First-principles data

Crystal  Symmetry  System  Theory  Calculated band gap [eV]
Pt2Mo-type VNi2  Immm  +3.6% biaxial strain in the (001) plane, other dimensions held  DFT-HSE06  0.00
Nb$_2$Y$_2$CSi$_2$  C2/m, no. 12  -  DFT-r2SCAN  0.00